Crystal, Space group, Functional, Result, lab value
Nb4Co4Si7, I4/mmm, r2SCAN, incompressibility 227 GPa, -
GaN, -, r2SCAN, theoretical minimum direct energy gap 2.31 eV, "band gap 3.45 eV (wurtzite, 298 K)"
Sc5Ir2Ga5, Immm, r2SCAN, ρ 7.35 g cm⁻³; decomposition energy (negative if stable) 37 meV atom⁻¹; cohesive energy 4.85 eV/atom; DOS at E_F 0.61 per eV per atom, -
NbAs(105) slab, I41md, r²SCAN+rVV10, γ_surf 2.27 J/m², -
BaMg2O3, Cmc21, HSE06, theoretical E_g 5.07 eV, -
beta-Nb2N(11-21) slab, P-31m, r2SCAN, γ_surf 2.36 J/m², -
Zr2Co2Zn, P4/mbm, r²SCAN+rVV10, "ω_p,a 2.35 eV; intraband plasma frequency for b-axis polarisation 2.35 eV; plasma frequency for light polarized along c 3.07 eV; ħω_p (largest principal component) 3.07 eV", -
LiBaSbS3, Pbam, r2SCAN, net magnetization 0.00 μB/atom, -